Calculated properties

crystal, symmetry, system, functional, remark, result
UFeGa5, P4/mmm, +2% uniaxial strain along [110], PBEsol, doubtful, density of states within about 0.2 eV of the Fermi level 0.877 states/eV per atom; largest spin moment on one atom 1.249 μB; energy relative to the unstrained cell 3.115 meV/atom
MnP-type nickel monosilicide, -, -, WC, -, density of states within about 0.2 eV of the Fermi level 0.278 states/eV per atom